SiH3SiH2 on Si-terminated tetragonal WSi2(112) with 16.9 preadsorbed F atoms per nm², supercell area of 1.24 nm² / r2SCAN+rVV10//rev-vdW-DF2 (remark: the same calculation in rev-vdW-DF2 missed its lab check on clean surfaces; the surface itself rearranges; the layer rearranges into a lower form than its reference; may include a further rebuilding of the surface) / formation energy referenced to gas-phase SiH4 and H2: 0.43 eV / ΔΔE_ads vs. clean surface (positive = weaker binding): 1.44 eV
Si3H8* ⟶ SiH3SiH2* + SiH3* on Ni/Si-terminated NiSi(111) with an iPr-amd areal density of 1.3 per nm², 1.54 nm² cell, iPr-amd: N,N'-diisopropylacetamidinate / harmonic transition-state theory on RPBE//rev-vdW-DF2 (remark: the layer rearranges into a higher form than its reference, and a lower one may exist) / common logarithm of the rate constant of the back reaction in s⁻¹ per site, at 300 °C and unit coverages: -7.8 / log10 of the reactive sticking coefficient at 300 °C, neglecting site blocking by the layer: -24.3
aqueous-phase H2SO5 oxidation of the SiH2(SiH3)-SiH3 cluster model of Si at its Si-Si bond, 3 extra waters included explicitly, relative to the preassociated etchant at 1 M, single-step oxidation path / PBE0-D3(BJ)/SMD//B3LYP-D4 (remark: this method missed its lab check; another saddle is lower in this method) / per-bond log10 TST rate (rate in s⁻¹) for 1 M preassociated etchant at T = 25 °C: -7.8
Mo(110)-(2×1) with 0.5 ML of O in threefold hollow sites, C atom (bonded to 2 H, O and C; C-O 1.44 Å, C-C 1.51 Å; one of 2 alike) of intact adsorbed Si(OEt)4, surface concentration Γ = 0.89 nm⁻² / PBEsol ΔSCF on r2SCAN+rVV10 geometries (remark: not checked against measurements; at best metastable, as a reacted form is lower; the hole is probably overscreened in this small cell) / core-level C 1s binding-energy shift (relative to C bonded to 2 H, O and C in gaseous Si(OEt)4, after adding the adsorbate-free surface's work function): -0.05 eV
hydroxylated (001) surface of anatase TiO2 with 4.7 terminal OH groups per nm², C atom (in C5H9N2, which has no bond to the surface; bonded to 3 H and N; one of 2 alike) of reacted 1,3-dimethylimidazol-2-ylidene (turned into C5H9N2 (with H from the slab, with no bond to the surface)), surface concentration Γ = 0.78 nm⁻² / HSE06 ΔSCF on r2SCAN+rVV10 geometries (remark: not checked against measurements; the real surface's full reconstruction is left out; other products may be lower) / core-level C 1s binding-energy shift (relative to C bonded to 3 H and N in gaseous IMe): 0.76 eV
amorphous ternary oxide containing gallium and zinc in a mole ratio of 5 to 1, O atom (bonded to 2 Ga and 1 Zn; 3.20 Å from the defect) at an O vacancy (charge 0; the missing O was bonded to 1 Ga and 2 Zn; nearest metals Ga at 1.5 Å, Zn at 1.6 Å, Zn at 2.5 Å, Ga at 3.2 Å and Ga at 3.5 Å) / r2SCAN (remark: such values missed their lab check; a learned potential made the glass) / C_Q (e²qQ/h) of ¹⁷O: 5.75 MHz / quadrupolar asymmetry: 0.74
reaction PtO(MeCp)* → PtO* + (MeCp)* on Pt(111) / harmonic transition-state theory on RPBE//rev-vdW-DF2 (remark: an adsorbate's ring lies on the surface, and has nearly left its metal; the barrier may be far too high, as the path may not begin at the reactant's lowest pose) / 200 °C forward rate constant, log10(k/s⁻¹): 8.8 / 300 °C forward rate constant, log10(k/s⁻¹): 9.7 / 400 °C forward rate constant, log10(k/s⁻¹): 10.2
wurtzite AlN, C_N–Zr_Al complex, charge +1, spin 1/2, about C3v symmetry, nucleus: Al with 4 N at 1.88 to 1.96 Å, 7.04 Å from the atom with the most spin / PBEsol on HSE06 geometries / ²⁷Al CQ: 5.26 MHz / spin density integrated over the atom's Voronoi cell: 0.002 electrons
Al2SiO5 in the amorphous state, reaction Al-O + HCl → Al-Cl + H-O of one molecule with one Al-O bond, one site selected for a low-lying transition state and product, d(Al–O) = 1.7 Å, ∠Al–O–Al = 126°, attacked Al with 4 O neighbors, leaving O with 2 Al / PBE0-D3(BJ) on r2SCAN+rVV10 geometries (remark: a learned potential made the glass; the molecule falls apart with no barrier; the attacked bond doesn't fully break) / calculated zone-centre energy gap of the cell at the product geometry: 6.74 eV
loss of SiH3 from adsorbed Si3H8, giving SiH3SiH2* and SiH3*, on Si-terminated NbSi2(10-12) already carrying 3.9 N(CH3)2 per nm², supercell area of 1.53 nm² / RPBE//rev-vdW-DF2 (remark: the surface itself rearranges; the layer rearranges into a higher form than its reference, and a lower one may exist; any barrier to entering the layer is left out; only an estimate, as no saddle converged) / ETS relative to the gas-phase reactant: 2.37 eV
amorphous ternary oxide containing indium and zinc in a mole ratio of 1 to 3, Zn atom (bonded to 4 O; 3.73 Å from the defect) at an O vacancy holding two H (charge 0; as two H on metals; the missing O was bonded to 4 Zn; nearest metals Zn at 1.7 Å, Zn at 2.0 Å, Zn at 2.5 Å, Zn at 3.1 Å and Zn at 3.4 Å) / r2SCAN (remark: such values missed their lab check; a learned potential made the glass; includes a lasting rearrangement of the glass) / QCC C_Q for Zn-67: -11.2 MHz / quadrupolar asymmetry: 0.80
dissociation of adsorbed H2O into OH* and H* on Ru(10-15) carrying 0.6 p-cymene per nm², 1.69 nm² cell, cymene: p-cymene / harmonic transition-state theory on r2SCAN+rVV10//rev-vdW-DF2 (remark: the same calculation in rev-vdW-DF2 missed its lab check on clean surfaces' barriers; the search may have missed a lower arrangement of the layer; any barrier to entering the layer is left out) / log10 of the reactive sticking coefficient at 300 °C, neglecting site blocking by the layer: -0.1